{"compound": "Cu2O(100) with 5.6 bridging OH per nm² (a model of copper's native oxide), carrying the product of Mo(cht)(CO)3 → Mo(cht)(CO)2* + CO", "system": "reaction Mo(cht)(CO)2* + H2 → Mo(cht)(CO)2(H2) (which leaves the surface), in-plane cell area 1.43 nm², pressure of the gas 10 Pa", "method": "transition-state theory on r²SCAN+rVV10", "remark": "not checked against measurements; the reference surface relaxed to a lower form", "log10 of the net rate per site in s⁻¹, ignoring competing reactions (150 °C)": -6.1, "log10 of the net rate per site in s⁻¹, ignoring competing reactions (250 °C)": -4.2, "log10 of the net rate per site in s⁻¹, ignoring competing reactions (350 °C)": -2.8, "log10 of the net rate per site in s⁻¹, ignoring competing reactions (450 °C)": -1.9}
{"compound": "clean TiN(100)", "system": "reaction Ru(tmm)(CO)3 → Ru(tmm)(CO)2* + CO* (Ru(tmm)(CO)3 = tricarbonyl(trimethylenemethane)ruthenium) at a full inhibitor layer of benzoic acid (bound by PhCOOH → C7H5O2* + ½ H2; 5.6 per nm²), in-plane cell area 1.78 nm², pressure of the gas 10 Pa", "method": "transition-state theory on r²SCAN+rVV10", "remark": "not checked against measurements; a surface atom is drawn up, over an unknown barrier; from a constrained structure, not a true saddle; the final products' energy is unknown; with estimated vibrations", "log10 of the net rate per site in s⁻¹, ignoring competing reactions (150 °C)": -79.2, "log10 of the net rate per site in s⁻¹, ignoring competing reactions (250 °C)": -64.5, "log10 of the net rate per site in s⁻¹, ignoring competing reactions (350 °C)": -54.5}
{"compound": "amorphous HfO2 with 6.7 × 10¹⁴ F atoms/cm²", "system": "reaction HfCp(NMe2)3 → Hf(C5H5)(NMe2)2* + NMe2* (HfCp(NMe2)3 = (cyclopentadienyl)tris(dimethylamido)hafnium), in-plane cell area 1.19 nm², pressure of the gas 10 Pa", "method": "transition-state theory on rev-vdW-DF2//r²SCAN+rVV10", "remark": "this method missed its lab check on sticking probabilities; a higher saddle may lie on the way; no saddle was found; one patch of a glass that a learned potential made; the product can fall back, so it assumes a further step that takes 1 s; the slab has a lower form", "log10 of the net rate per site in s⁻¹, ignoring competing reactions (150 °C)": 4.1, "log10 of the net rate per site in s⁻¹, ignoring competing reactions (250 °C)": 0.8, "log10 of the net rate per site in s⁻¹, ignoring competing reactions (350 °C)": -2.0, "log10 of the net rate per site in s⁻¹, ignoring competing reactions (450 °C)": -4.1}
{"compound": "bare Mo(110) surface", "system": "reaction Si(OH)(OtBu)3 → Si(OtBu)3* + OH* (Si(OH)(OtBu)3 = tris(tert-butoxy)(hydroxy)silane) at a full inhibitor layer of (dimethylamino)trimethylsilane (bound by SiMe3(NMe2) → SiC5H14N* + ½ H2; 2.0 per nm²), in-plane cell area 1.54 nm², pressure of the gas 10 Pa", "method": "transition-state theory on optB88-vdW//r²SCAN+rVV10", "remark": "not checked against measurements; a product has no bond to the surface, and might desorb; from a constrained structure, not a true saddle; other bonds change too; the inhibitors move aside, over an unknown barrier; with estimated vibrations", "log10 of the net rate per site in s⁻¹, ignoring competing reactions (150 °C)": -11.6, "log10 of the net rate per site in s⁻¹, ignoring competing reactions (250 °C)": -10.1, "log10 of the net rate per site in s⁻¹, ignoring competing reactions (350 °C)": -9.1}
{"compound": "amorphous MoO3 with 4.1 OH per nm² (a model of molybdenum's native oxide), carrying the product of Ru(PhEt)(Et-chd) → Ru(PhEt)* + Et-chd", "system": "reaction Ru(PhEt)* + H2 → RuH(PhEt)* + H* (with that H on an atom that held the fragment), in-plane cell area 1.46 nm², pressure of the gas 10 Pa", "method": "transition-state theory on optB88-vdW//r²SCAN+rVV10", "remark": "not checked against measurements; a lower path may exist; a structure isn't fully relaxed; from a constrained structure, not a true saddle; includes a rearrangement of the surface; its electronic state is in doubt; one patch of a glass that a learned potential made; the precursor's own reaction is doubtful; the product can fall back, so it assumes a further step that takes 1 s; with estimated vibrations", "log10 of the net rate per site in s⁻¹, ignoring competing reactions (150 °C)": -12.4, "log10 of the net rate per site in s⁻¹, ignoring competing reactions (250 °C)": -12.0, "log10 of the net rate per site in s⁻¹, ignoring competing reactions (350 °C)": -11.7, "log10 of the net rate per site in s⁻¹, ignoring competing reactions (450 °C)": -11.4}
{"compound": "Cl-terminated Si0.5Ge0.5(100)-(2×1) (one Cl per dimer atom)", "system": "reaction SiH3Cl → SiH3* + Cl* (opening one of the surface's Si-Ge bonds), in-plane cell area 1.22 nm², pressure of the gas 10 Pa", "method": "transition-state theory on r²SCAN+rVV10", "remark": "this method missed its lab check on sticking probabilities; a lower path may exist; one random arrangement of the alloy; the product can fall back, so it assumes a further step that takes 1 s; with estimated vibrations", "log10 of the net rate per site in s⁻¹, ignoring competing reactions (150 °C)": -27.1, "log10 of the net rate per site in s⁻¹, ignoring competing reactions (250 °C)": -24.2, "log10 of the net rate per site in s⁻¹, ignoring competing reactions (350 °C)": -22.4, "log10 of the net rate per site in s⁻¹, ignoring competing reactions (450 °C)": -21.1}
{"compound": "amorphous Al2O3 with 7.2 OH per nm²", "system": "reaction C8H11O3Si* + H2 → C8H12O3Si + H* at a full inhibitor layer of trimethoxy(phenyl)silane (bound by SiPh(OMe)3 + H* → SiC8H11O2* + CH4O; 1.8 per nm²), 1.11 nm² cell, gas at 10 Pa", "method": "transition-state theory on rev-vdW-DF2//r²SCAN+rVV10", "remark": "r2SCAN+rVV10 missed its lab check on layers' densities and losses; crowded by its periodic images; one patch of a glass that a learned potential made; other bonds change too; the slab has a lower form; with estimated vibrations", "log10 of the net rate per site in s⁻¹, ignoring competing reactions (150 °C)": -24.6, "log10 of the net rate per site in s⁻¹, ignoring competing reactions (250 °C)": -18.1, "log10 of the net rate per site in s⁻¹, ignoring competing reactions (350 °C)": -13.8, "log10 of the net rate per site in s⁻¹, ignoring competing reactions (450 °C)": -10.8}
{"compound": "bare W(110)", "system": "reaction [C3H5O]* + HfCl4 → Cl* + [C3H5O]HfCl3 at a full inhibitor layer of acetone (bound by acetone → C3H5O* + ½ H2; 4.7 per nm²), 1.48 nm² cell, gas at 10 Pa", "method": "transition-state theory on optB88-vdW//r²SCAN+rVV10", "remark": "not checked against measurements; from a constrained structure, not a true saddle; the top may be a constrained point on the way into the layer; with estimated vibrations", "log10 of the net rate per site in s⁻¹, ignoring competing reactions (150 °C)": 2.9, "log10 of the net rate per site in s⁻¹, ignoring competing reactions (250 °C)": 2.1, "log10 of the net rate per site in s⁻¹, ignoring competing reactions (350 °C)": 1.6}